Computed values

We ran transition-state theory on HSE06-D3(BJ)//r2SCAN+rVV10 on aniline adsorbed on methyl-terminated amorphous SiO$_{2}$ with residual OH (2.8 Si-CH$_{3}$ and 1.4 OH per nm²), a model of SiOCH (10 Pa gas pressure, 1.45 nm² cell) (remark: not checked against measurements; one patch of a glass that a learned potential made; the slab may have a lower form) and found that its log10 of the equilibrium site occupancy (fraction of sites) by the intact molecule at 250 °C, neglecting reactions is -4.1.